crystal  space group  system  theory  remark  result
a single Ru adatom at a close-packed step of Nb(110)  -  -  r2SCAN+rVV10  this method missed its lab check on barriers; the adatom is metastable, as it's lower once it enters or rearranges the surface; the slab's magnetism may be an artefact  Ea for hopping along the step foot 0.427 eV
RuTi  Pm-3m  Mn migration by the vacancy mechanism, on Ru's site, paired with a vacancy of Ru  PBEsol on r2SCAN geometries  not checked against measurements  Eb(solute–vacancy), with Eb > 0 for attraction -0.03 eV
amorphous In-Ga-Zn oxide (In:Ga:Zn = 10:1:1)  -  O atom (bonded to 3 In and 1 Zn; 3.37 Å from the defect) at an O vacancy holding one H (charge +1; as H on metal; the missing O was bonded to 1 In, 1 Ga and 1 Zn; nearest metals Ga at 1.8 Å, Zn at 2.0 Å, In at 2.2 Å, In at 3.3 Å and In at 3.7 Å)  r2SCAN meta-GGA  not checked against measurements; a learned potential made the glass; the structure isn't a minimum in HSE06; without the cell's charged background, about 0.2 eV higher per unit of positive charge; with the core hole its sign may differ  O 1s binding energy shift without final-state effects, relative to the O average in the defect-free film 0.08 eV; initial-state O 1s core-level binding energy shift relative to the same atom in the defect-free structure 0.01 eV
Hf₀.₅Zr₀.₅O₂:(Al,P) in the polar Pca2₁ phase, on 6.25% and 6.25% of cation sites respectively  -  fully relaxed, one Hf₁₄Zr₁₄Al₂P₂O₆₄ special quasirandom structure (SQS), single-domain, x_1 along the long axis and x_3 along P, with P referenced to fluorite  HSE06 hybrid DFT  not checked against measurements; functionals disagree widely  piezoelectric constant e33 -1.02 C m⁻²
MgF₂(110)  -  reaction Mg* + 2 F* + 2 CH3SH(g) → Mg vacancy + Mg(SCH3)2(g) + 2 HF(g) at a top Mg atom (originally bonded to 5 F), 1.58 nm² slab cell  r2SCAN+rVV10  this method missed its lab check on which materials etch  overall reaction energy per atom removed 7.63 eV
gaseous InMe(OMe)  -  name: methoxo(methyl)indium  binary-encounter-Bethe (BEB) theory on G0W0 levels//ωB97X-D3(BJ)  not checked against measurements  Maxwellian electron-impact ionization rate coefficient at Te = 2 eV 5.8e-16 m³/s; Maxwellian electron-impact ionization rate coefficient at Te = 3 eV 3.7e-15 m³/s; Maxwellian electron-impact ionization rate coefficient at Te = 5 eV 2e-14 m³/s; Maxwellian electron-impact ionization rate coefficient at Te = 10 eV 9.4e-14 m³/s
MgO  Fm-3m  B on Mg's site next to F on O's site, charge +1, spin 1/2, about Cs symmetry, nucleus: Mg with 6 O at 2.04 to 2.11 Å and 1 B at 2.54 Å, 2.54 Å from the atom with the most spin, mean of 2 alike  r2SCAN on HSE06 geometries  the isotropic part lacks core polarization  ²⁵Mg Fermi contact term a_iso -3.93 MHz; anisotropic ²⁵Mg hyperfine coupling constant b (A∥ = a + 2b) -0.14 MHz
substitutional zinc (Zn_Al) near the interface in an amorphous Al₂O₃-on-InGa₃Zn₂O₈ stack, both layers amorphous  -  5.2 Å into the amorphous Al2O3 from interface 1, at a site bonded to 6 O, Fermi level at the VBM of amorphous InGa3Zn2O8, against hcp Zn and fcc Al  r2SCAN meta-GGA  one site in one model; not checked against measurements  defect formation energy in charge state 0 6.14 eV; defect formation energy in charge state -1 6.93 eV
P21/c HfO₂ with 6.25% of the cations replaced by La and 6.25% by V  -  relaxed lattice parameters and positions (zero stress), one Hf₂₈La₂V₂O₆₄ SQS, no configurational averaging  r2SCAN+rVV10  not checked against measurements  Hill-averaged bulk modulus 193 GPa; GH 78 GPa
clean Rh(111) surface  -  band of the Mo-F stretch of F bonded to Mo (one mode per cell) at the reacting site after the step MoF6 → MoF5* + F*, 1.0 nm² per periodic cell  DFT (PBEsol)  the product may have lower forms  avg. bond length (stretching bonds) 1.844 Å
alpha-GaN  -  Be–Zn defect pair (Be_Ga–Zn_Ga), total spin moment of 0 μB in the 0 charge state and 1 μB in the -1 charge state  HISS  one charge is never the lowest (negative U); a lower electronic state was found; one vibration describes it poorly; such values missed their lab check  mean number of phonons emitted (Huang–Rhys factor) on relaxing in charge state 0 from the charge -1 geometry 21; effective harmonic phonon energy of the q = 0 potential energy curve in the 0/-1 configuration coordinate diagram 61 meV; effective harmonic phonon energy of the q = -1 potential energy curve in the 0/-1 configuration coordinate diagram 57 meV
one Pb atom adsorbed on a monolayer of h-BN  -  -  transition-state theory on rev-vdW-DF2 with r2SCAN+rVV10's prefactor  the same calculation in r2SCAN+rVV10 missed its lab check on barriers; the search for paths was incomplete; a saddle lies slightly off the traced path  hopping rate per path in the easiest direction at 25 °C 2.7e+09 s⁻¹; hopping rate per path in the easiest direction at 100 °C 9.9e+09 s⁻¹; hopping rate per path in the easiest direction at 250 °C 4.3e+10 s⁻¹
formation of [Rh(C₃H₄N₂)(H₂O)₅]³⁺ from [Rh(H₂O)₆]³⁺ and C₃H₄N₂ in water with loss of H₂O  -  ligand, in any protonation state: imidazole  DLPNO-CCSD(T)/CBS//B3LYP-D4 plus ωB97M-V/SMD solvation with no outer waters  the same calculation in ωB97M-V/SMD missed its lab check; the method's mean absolute error on like measurements is 9.5 log units  log K for binding at 25 °C 14.9
amorphous In-Ga-Zn-O (In:Ga:Zn = 2:1:3)  -  O atom (bonded to 1 In, 1 Ga and 2 Zn; 3.05 Å from the defect) at interstitial H (charge -1; as a hydroxyl; nearest metals Zn at 2.3 Å, In at 2.5 Å, Zn at 2.6 Å, In at 2.8 Å and In at 2.8 Å)  r2SCAN meta-GGA  such values missed their lab check; a learned potential made the glass; it may ionize in a larger cell; metals trap two of the electrons, and in HSE06 such forms are almost never as stable as charge +1  C_Q(¹⁷O) -2.50 MHz; quadrupole asymmetry parameter η 0.37
aqueous oxidation of the Si-H bond of Si(OSiH₃)₃-H (a cluster model of silicon's native oxide) by H₂SO₅  -  1 mol dm⁻³ preassociated etchant, 3 further water molecules treated explicitly, oxidation in more than one elementary step  PBE0-D3(BJ)/SMD//B3LYP-D4  this method missed its lab check  complexation free energy at 25 °C (reactant complex minus separated reactants) 29.3 kJ/mol; ΔG(separated reactants → intermediate adduct) at 25 °C 83.1 kJ/mol; ΔG(TS2) relative to separated reactants at 25 °C, H–O forms, Si–H breaks, O–O breaks and 2 H transfers 108.2 kJ/mol; free energy of the product complex with respect to the isolated reactants at 25 °C -431.5 kJ/mol
amorphous In-Ga-Zn-O (In:Ga:Zn = 2:3:1)  -  O atom (bonded to 1 In and 2 Ga; to 2 In and 1 Ga without the defect; 3.95 Å from the defect) at an O vacancy holding one H (charge +1; as H on metal; the missing O was bonded to 1 In, 2 Ga and 1 Zn; nearest metals Ga at 2.0 Å, Zn at 2.1 Å, In at 2.3 Å, Ga at 2.4 Å and Ga at 3.4 Å)  r2SCAN meta-GGA  not checked against measurements; a learned potential made the glass; includes a lasting rearrangement of the glass; without the cell's charged background, about 0.2 eV higher per unit of positive charge; with the core hole its sign may differ  O 1s binding energy shift without final-state effects, relative to the O average in the defect-free film -0.28 eV; initial-state O 1s core-level binding energy shift relative to the same atom in the defect-free structure 0.23 eV
O vacancy near the interface of HfO2/SiO2 on Si(001) (model 2)  -  1.1 Å inside the amorphous HfO₂ layer from interface 3 (second SiO₂/HfO₂ boundary), 2 Hf and 1 Si neighbours bonded  r2SCAN meta-GGA  one site in one model; one charge is only metastable; includes a wider rearrangement of the stack; not converged with the cell's size; a lower structure may be missing; the same calculation in HSE06 missed its lab check  ε(+2/+1) − E_VBM, Si 1.34 eV
cubic Ta  Im3̄m  B interstitial, in equilibrium with B₂H₆ and H₂ at 1 bar each, compound phases excluded  r2SCAN+rVV10 on rescaled r2SCAN geometries  the same calculation in r2SCAN missed its lab check on heats of solution; beyond the dilute limit, so only a formal value  log₁₀ solubility of B (B/host atomic ratio) at 100 °C 8.4; log₁₀ solubility of B (B/host atomic ratio) at 400 °C 7.1; log₁₀ solubility of B (B/host atomic ratio) at 800 °C 6.6
vacancy-mediated diffusion of substitutional Cu paired with a vacancy on the Rh sublattice along the Σ3 (112)[11̄0] symmetric tilt boundary of CsCl-type RhAl  -  -  RPBE  not checked against measurements  ΔEm ([11̄0]) 3.02 eV
Ru-doped Σ11(332)[11̄0] symmetric tilt grain boundary in bcc Mo  -  areal solute density 1.07 atoms/nm²  r2SCAN meta-GGA  this method missed its lab check  segregation energy at the most stable site, relative to the most stable site in bulk Mo (negative = bound) -1.33 eV
diamond (C)  -  B–Mg defect pair (B_C–Mg_C), charge +1, spin 1, about C3v symmetry, nucleus: C with 4 C at 1.53 to 1.54 Å, 3.74 Å from the atom with the most spin, mean of 6 alike  DD-PBE0 on HSE06 geometries  -  ¹³C isotropic hyperfine parameter a_iso 2.24 MHz; ¹³C anisotropic hyperfine parameter b (A∥ = a + 2b) 0.76 MHz; Voronoi atomic spin population ρ 0.009 electrons
wurtzite AlN  P6₃mc  Pt dopant on an Al site, charge -2, spin 1/2, about C1 symmetry, nucleus: Al with 4 N at 1.80 to 1.91 Å, 3.0 Å from the atom with the most spin  PBEsol on HSE06 geometries  the isotropic part lacks core polarization  ²⁷Al isotropic hyperfine coupling constant 23.1 MHz; axial part b of the aluminum-27 hyperfine interaction (A∥ = A_iso + 2b) 1.83 MHz
H_O in a-InSbO (In:Sb = 5:1)  -  EF at the CBM, chemical potentials referenced to ½O₂ and ½H₂  HSE06 hybrid DFT  a learned potential made the glass; not checked against measurements; some of its traps are shallow in r2SCAN, and may ionise in a larger cell  standard deviation of the formation energy over sites, charge state -1 0.25 eV
NbB2  P6/mmm  H trapped at a vacancy of Nb, H next to 1 B  PBEsol on rescaled r2SCAN geometries  not checked against measurements; the real crystal is probably full of vacancies, unlike this ideal one  binding energy Eb between the vacancy and the H interstitial (zero-point vibrations omitted, positive if binding is favourable) 1.11 eV; energy released when the vacancy captures an interstitial H atom (positive if exothermic, with r²SCAN zero-point correction) 1.15 eV